First-principles data

Task: estimate the LDA result for wurtzite AlN alloyed with Ca and Ti at 16.7% and 16.7% of the cation sites, respectively (zero stress, single Al₃₂Ca₈Ti₈N₄₈ SQS, lowest-energy unconstrained switching path found, 48 f.u. reversed) (remark: not checked against measurements).
Answer: energy barrier to polarisation reversal, ΔEb 57.6 meV per formula unit

Q: What does ωB97M-V/SMD//B3LYP-D4 give for the aqueous reaction in which water, with the help of ethane-1,2-diamine, splits the Si–C bond of SiF₃–CH₃ (a cluster model of a low-dielectric-constant organosilicate) (3 extra explicit H2O, [etchant] = 1 M, associative pathway) (remark: this method missed its lab check)?
A: The relative electronic energy of the pre-reactive complex (separated reactants set to zero) is -17.4 kJ mol⁻¹, the TS1 electronic energy relative to infinitely separated reactants (Si-O bond forming, H transferring) is -14.2 kJ mol⁻¹, the first-intermediate (adduct) electronic energy relative to the free reactants is -85.2 kJ mol⁻¹, the electronic energy of the second transition state relative to the separated reactants (Si-O forms and H transfer) is -42.5 kJ/mol, the electronic energy of the second intermediate (adduct) relative to the isolated reactants is -60.0 kJ mol⁻¹ and the E_elec of the Si–C cleavage/H-transfer transition state TS3 relative to the sum of the isolated reactant energies is 50.1 kJ mol⁻¹.

Task: estimate the r²SCAN+rVV10//rev-vdW-DF2 result for the splitting of surface-bound Mo(NH₂)I₃ into surface-bound Mo(NH)I₃ and one hydrogen adatom on the (001) face of beta-Mo₂N terminated by molybdenum and nitrogen (remark: the same calculation in rev-vdW-DF2 missed its lab check; the program warned about an electronic state; close to its periodic image, so may depend on the cell's size; may include the slab's own magnetism).
Answer: forward activation barrier from the adsorbed reactant 1.47 eV

Task: estimate the r²SCAN+rVV10 result for polar orthorhombic (Pca21) Hf0.5Zr0.5O2 with uncompensated vacancies on 1.56% of the O sites (stress-free, one quasi-random Hf16Zr16O63 cell, uniform polarization reversal with oxygen crossing the cation planes, through Pbcm).
Answer: V/N_cation at the transition state 32.47 Å³ and calculated E_gap (at the transition state) 2.13 eV

Task: estimate the LDA result for polar orthorhombic (Pca21) ZrO2 ((001) film at -1% biaxial strain, uniform polarization reversal with the polar and spacer layers swapping roles) (remark: the same calculation in r2SCAN+rVV10 missed its lab check; real films switch at far lower fields).
Answer: intrinsic switching field from the maximum slope of the energy path, forward 10.7 MV/cm and ideal coercive field from the steepest point of the switching energy profile, backward 10.7 MV/cm

Task: estimate the r²SCAN result for the nitrogen-on-oxygen substitutional defect in amorphous indium-gallium-zinc oxide (In:Ga:Zn molar ratio of 1:1:4) (O site initially coordinated by four Zn (1.94, 1.99, 2.01, 2.02 Å), Fermi level at the CBM, chemical potentials from ½N₂ and ½O₂) (remark: a learned potential made the glass; not checked against measurements, and a related check on crystals missed; one site in one model; may include the glass's own relaxation; in a larger cell the conduction band may take its electrons).
Answer: formation energy of the defect in the -1 charge state 3.95 eV

Task: estimate the HSE06-D3(BJ)//r²SCAN+rVV10 result for the etch step (*O)3SiH + HF(g) + H2O(g) → (*O)2SiHF + *OH + H2O(g) (HF breaking the Si-O back bond, with H2O as the proton's relay) on hydroxylated α-cristobalite SiO₂(101) (4.9 OH/nm², single silanols) (1.63 nm² slab model) (remark: r2SCAN+rVV10 missed its lab check on barriers; a better way to the gas may need less).
Answer: overall reaction barrier, taken as the greatest climb from any state to a later one on the energy profile including desorption 1.38 eV

Task: estimate the r²SCAN+rVV10 result for tetragonal (P42/nmc) Hf0.5Zr0.5O2 with Ca on 9.38% of the cation sites and compensating vacancies on 4.69% of the O sites (stress-free, one quasi-random Zr15Hf14Ca3O61 cell) (remark: this method missed its lab check; a more distorted form of the stress-free polar phase is lower; the tetragonal cell is distorted, and is tetragonal only on average; nearer to cubic than to tetragonal).
Answer: energy relative to the polar o-phase (Pca2_1) -83.2 meV per formula unit

Q: What does B2GP-PLYP-D3(BJ)//ωB97X-D3(BJ) give for the gas-phase dissociation InH2Me → InH2 + CH3 (remark: not checked against measurements)?
A: The bond dissociation energy D_0 is 2.68 eV.

Task: estimate the RPBE ΔSCF on r²SCAN+rVV10 geometries result for a surface Rh atom (bonded to 9 Rh, and to Cl and Nb of the adsorbate; 0.2 Å above the adsorbate-free surface's top heavy atom; one of 2 alike) beside intact adsorbed NbCl5 on clean Rh(111) (at a coverage of 1.01/nm²) (remark: its lab check passed, but had no case like this; at best metastable, as a reacted form is lower).
Answer: EB(Rh 3d5/2) (EF = 0, calibrated to one experimental line) 307.01 eV and EB(Rh 3d5/2) − EB(substrate Rh 3d5/2) -0.20 eV

Q: What does r²SCAN+rVV10//rev-vdW-DF2 give for surface decomposition of CH₃O* to CH₃* + O* on the Si termination of tetragonal-phase WSi₂(112) (remark: the same calculation in rev-vdW-DF2 missed its lab check; the surface itself rearranges)?
A: The forward activation barrier from the adsorbed reactant is 1.97 eV.

Q: What does LAK + Boltzmann transport with a constant relaxation time give for Ge₃LaOs (I4mm, no. 107) (after r2SCAN structural relaxation) (remark: the same calculation in r2SCAN missed its lab check on Hall coefficients for a constant mean free path)?
A: The ordinary RH at 295 K (H ∥ a, low-field limit, negative if electron-like) is 3.58 ×10⁻¹⁰ m³/C, the weak-field ordinary Hall constant at 295 K for a c-axis field (positive if hole-like) is 4.37 ×10⁻¹⁰ m³/C and the orientation-averaged normal Hall coefficient at 295 K (low field, negative for n-type conduction) is 3.84 ×10⁻¹⁰ m³/C.

Q: What does HSE06 on r²SCAN geometries give for an In atom (bonded to 5 O; 2.82 Å from the defect) at an O vacancy (charge +2; the missing O was bonded to 3 In and 1 Zn; nearest metals Zn at 1.7 Å, In at 2.6 Å, In at 2.7 Å, In at 2.8 Å and Zn at 3.2 Å) in amorphous indium-zinc oxide (1:3 In:Zn) (remark: such values missed their lab check, which had only other elements; a learned potential made the glass; includes a lasting rearrangement of the glass)?
A: The ¹¹⁵In NQCC (C_Q) is 268 MHz.

Q: What does LDA give for ZrO₂ (polar orthorhombic, No. 29) doped with Y and Nb on 6.25% and 6.25% of the cation sites respectively (single-domain (001) epitaxial film at +2% in-plane biaxial strain, single Zr₂₈Y₂Nb₂O₆₄ SQS, 1 ∥ long axis, 3 ∥ polarization defined relative to the fluorite phase) (remark: not checked against measurements)?
A: The e33 is -2.42 C m⁻², the e31 is -2.43 C m⁻², the e32 is -2.01 C m⁻², the e15 is -0.46 C m⁻² and the e24 is 0.66 C m⁻².

Task: estimate the rev-vdW-DF2 result for N₆Ta₅ (P6₃/mcm, no. 193) (remark: not checked against measurements).
Answer: E_form -1.27 eV/atom

Q: What does transition-state theory on r²SCAN+rVV10 give for the reaction [C2H3O2]* + HfCp2Cl2 → Cl* + [C2H3O2]Hf(C5H5)2Cl (HfCp2Cl2 = dichlorobis(cyclopentadienyl)hafnium) at a full inhibitor layer of acetic acid (bound by AcOH + NH2* → C2H3O2* + NH3; 4.3 per nm²), less one molecule per cell, on amorphous Si3N4 with 4.3 NH2 and 4.3 NH per nm² (1.16 nm² cell, gas at 10 Pa) (remark: not checked against measurements; its edge-sharing tetrahedra may be unusually reactive; one patch of a glass that a learned potential made; the slab has a lower form; with estimated vibrations)?
A: The Arrhenius activation energy of the reaction from the adsorbed state at 250 °C is 2.61 eV, the log10 of the frequency factor for reaction of the adsorbed molecule in s⁻¹ at 250 °C is 11.3, the log10 of the forward rate constant from the adsorbed state (s⁻¹) at 250 °C is -13.8, the log10 of the backward rate constant (s⁻¹) at 250 °C is -7.2, the Ea,des of the gaseous product at 250 °C (Arrhenius) is 0.77 eV and the log10 of the prefactor of desorption of the gaseous product in s⁻¹ at 250 °C is 20.0.

Task: estimate the r²SCAN result for carborundum (SiC) (P6₃mc, no. 186) (4H phase, stretched in the [101̄1] direction, transverse and shear stresses relaxed) (remark: this method missed its lab check).
Answer: ideal tensile strength (ITS, first local maximum in true stress) 53.4 GPa and σ_ideal/E 0.113

Task: estimate the r²SCAN+rVV10//rev-vdW-DF2 result for CHCHC(ads) → CHC(ads) + CH(ads) on Ru(0001) (remark: the same calculation in rev-vdW-DF2 missed its lab check).
Answer: forward activation barrier from the adsorbed reactant 0.91 eV

Task: estimate the r²SCAN on r²SCAN+rVV10 geometries result for a surface Al atom (bonded to 4 N; 1.8 Å below the surface's top heavy atom; one of 12 alike) of AlN(0001) with three NH₂ and one NH₃ per four outermost Al atoms, one on each (remark: the slab has an unscreened polarization field).
Answer: atoms-in-molecules (AIM) charge on Al in the ground state 2.41 e, final-state partial charge on Al from Bader analysis, including the charge of the core hole 2.71 e and range of initial-state Al 2p3/2 core-level shifts among like atoms (max − min) 0.37 eV

Q: What does r²SCAN+rVV10 give for Al-doped monoclinic Hf₀.₅Zr₀.₅O₂ (P21/c) with Al on 6.25% of cation sites and charge-compensating vacancies on 1.56% of O sites (coherent with the (111) plane of the polar phase at +1% biaxial strain, in its own most stable orientation, one SQS supercell (Hf₁₅Zr₁₅Al₂O₆₃)) (remark: the monoclinic phase is strongly distorted)?
A: The average Born effective charge of Al is 3.35 e, the average Born effective charge of Hf is 5.19 e, the average Born effective charge of Zr is 5.30 e and the average Born effective charge of O is -2.60 e.

Task: estimate the a collision-limit estimate on ωB97M(2)//PBE0-D3(BJ) with Lindemann falloff result for the gas-phase reaction CH2CHNH2 → CH2CH + NH2 (remark: not checked against measurements).
Answer: upper bound on the rate constant as log10(k/s⁻¹), 300 °C, 100 Pa N₂ -21.4

Q: What does PBE0-D3(BJ)//ωB97X-D3(BJ) give for the gas-phase dissociative ionization e⁻ + 4-CF3C6H4NH2 → C7H4F3 (SMILES FC(F)(F)c1cc[c]cc1) + NH2⁺ + 2 e⁻ (parent molecule: 4-(trifluoromethyl)aniline)?
A: The 0 K thermochemical threshold energy is 15.61 eV.

Q: What does LAK on r²SCAN geometries give for a Ga atom (bonded to 5 O; 2.98 Å from the defect) at an O vacancy (charge +2; the missing O was bonded to 1 In and 2 Ga; nearest metals Ga at 2.1 Å, In at 2.2 Å, Ga at 2.4 Å, Zn at 3.0 Å and Ga at 3.0 Å) in a-InGaZnO₄ obtained at a quenching rate of 270 K ps⁻¹ (remark: such values missed their lab check; a learned potential made the glass; includes a lasting rearrangement of the glass)?
A: The ⁷¹Ga NMR quadrupolar coupling parameter C_Q is 6.5 MHz.

Q: What does PBEsol give for polar orthorhombic (Pca21) HfO2 with Ce on 3.12% of the cation sites (stress-free, one quasi-random Hf31CeO64 cell)?
A: The lattice parameter a is 5.238 angstrom, the unit-cell dimension along the b axis is 5.032 angstrom and the cell parameter c is 5.056 angstrom.